| Crystal | Space group | Case | Functional | Result |
|---|---|---|---|---|
| Bi2RuFeO6 | R3, #146 | +2% biaxial (0001) strain at constant perpendicular cell length | PET-OMat-S (machine-learned potential) | ΔE vs. the undeformed cell 9.730 meV atom⁻¹; mean in-plane stress (negative in compression) 5.538 GPa |
| MgZnO2 | P4/mmm, #123 | ε_biax = +1.5% in the (001) plane | PBEsol | ΔE vs. the undeformed cell 3.486 meV atom⁻¹; mean in-plane stress (negative in compression) 3.978 GPa |
| In2Ga3P2As3 | Imm2, #44 | uniaxial strain ε = -4.5% along [001] | CHGNet 0.3.0 (machine-learned potential) | ΔE vs. the undeformed cell 3.172 meV atom⁻¹; σ (uniaxial, tension positive) -0.823 GPa |
| Cd3Zn2S3Se2 | R3m | -3% uniaxial strain along [1-100] | Stillinger-Weber (force field) | ΔE vs. the undeformed cell 6.867 meV atom⁻¹; σ (uniaxial, tension positive) -2.978 GPa |
| Pd3AuSn2 | P-3m1, #164 | under uniaxial strain of +2% in the [1-100] direction, other dimensions fixed | PET-OMat-S (machine-learned potential) | ΔE vs. the undeformed cell 3.256 meV atom⁻¹; σ (uniaxial, tension positive) 2.863 GPa |
| Mo2Ni3Ag3 | Pm, #6 | strained +3% in shear between [010] and [100] | PET-OMat-S (machine-learned potential) | ΔE vs. the undeformed cell 2.078 meV atom⁻¹; shear component of the stress tensor 1.540 GPa |
| Fe2S3O12 | R-3, #148 | +2% biaxial (0001) strain at constant perpendicular cell length | MACE-MPA-0 (machine-learned potential) | ΔE vs. the undeformed cell 3.271 meV atom⁻¹; mean in-plane stress (negative in compression) 1.879 GPa |
| Cs4ZrSnI12 | R-3m | +0.75% biaxial strain in the (11-20) plane | PBE | ΔE vs. the undeformed cell 0.197 meV atom⁻¹; mean in-plane stress (negative in compression) 0.098 GPa |
| SnGeSSe3 | P3m1, #156 | ε_biax = -0.8% in the (0001) plane | r²SCAN+D3(BJ) | ΔE vs. the undeformed cell 1.597 meV atom⁻¹; mean in-plane stress (negative in compression) -1.276 GPa |
| TaWNi6 | P-6m2, #187 | ε_biax = -2.4% in the (0001) plane | PET-OMat-S (machine-learned potential) | ΔE vs. the undeformed cell 22.23 meV atom⁻¹; mean in-plane stress (negative in compression) -12.88 GPa |
| GeSi3O8 | C2, #5 | ε_biax = -1% in the (001) plane | SevenNet-l3i5 (machine-learned potential) | ΔE vs. the undeformed cell 0.544 meV atom⁻¹; mean in-plane stress (negative in compression) -0.564 GPa |
| Sn2GeSiO8 | Cmmm | -0.5% biaxial strain in the (010) plane | MACE-MPA-0 (machine-learned potential) | ΔE vs. the undeformed cell 1.039 meV atom⁻¹; mean in-plane stress (negative in compression) -3.170 GPa |